Simulation summary

When InScAl2Sb4 (space group I-4) is calculated with DFT-PBEsol (remark: without LO-TO splitting), the highest zone-center phonon frequency is 297 cm⁻¹.
When La5In (space group P4/mmm) is calculated with DFT-PBEsol (remark: without LO-TO splitting), the highest zone-center phonon frequency is 117 cm⁻¹.
We ran DFT-r2SCAN on Ge3Se4O2 (space group P1) (remark: without LO-TO splitting) and found that its highest zone-center phonon frequency is 794 cm⁻¹.
When TiRhCuGa (space group F-43m) is calculated with BEEF-vdW (remark: without LO-TO splitting), the highest zone-center phonon frequency is 229 cm⁻¹.
When In3AlPAs3 (space group Pmm2) (4 GPa) is calculated with PET-MAD-S 1.6 (machine-learned potential) (remark: without LO-TO splitting), the highest zone-center phonon frequency is 411 cm⁻¹.
We ran DFT-PBEsol on Mn4BC (space group I422) (remark: without LO-TO splitting) and found that its highest zone-center phonon frequency is 643 cm⁻¹.
When CrB-type VB (space group Cmcm) (+1.2% biaxial strain in the (100) plane) is calculated with optB88-vdW (remark: without LO-TO splitting), the highest zone-center phonon frequency is 716 cm⁻¹.
When NaLaZrO4 (space group P4/nmm) is calculated with PET-OMat-S (machine-learned potential) (remark: without LO-TO splitting), the highest zone-center phonon frequency is 760 cm⁻¹.
When MgCd2BeS4 (space group Pm) is calculated with DFT-r2SCAN (remark: without LO-TO splitting), the highest zone-center phonon frequency is 523 cm⁻¹.
When Zn5S2Se3 (space group I-4m2) is calculated with DFT-r2SCAN (remark: without LO-TO splitting), the highest zone-center phonon frequency is 319 cm⁻¹.
We ran DFT-PBEsol on HfTiAu (space group P4/nmm) (remark: without LO-TO splitting) and found that its highest zone-center phonon frequency is 300 cm⁻¹.
We ran PET-OMat-S (machine-learned potential) on LiB (space group P6_3/mmc) (cell parameters taken from IrB) (remark: without LO-TO splitting) and found that its highest zone-center phonon frequency is 587 cm⁻¹.
When SrPdTe (space group I41md) is calculated with PET-OMAD-S (machine-learned potential) (remark: without LO-TO splitting), the highest zone-center phonon frequency is 194 cm⁻¹.
When MgZnIn2F6 (space group Fm-3m) is calculated with DFT-HSE06 (remark: without LO-TO splitting), the highest zone-center phonon frequency is 455 cm⁻¹.
When Cs2GeCl5I (space group I4mm) (+1.5% biaxial (110) strain at constant perpendicular cell length) is calculated with DFT-r2SCAN (remark: without LO-TO splitting), the highest zone-center phonon frequency is 297 cm⁻¹.
We ran MACE-MPA-0 (machine-learned potential) on Al3Si2N3O4 (space group I-4m2) (remark: without LO-TO splitting) and found that its highest zone-center phonon frequency is 957 cm⁻¹.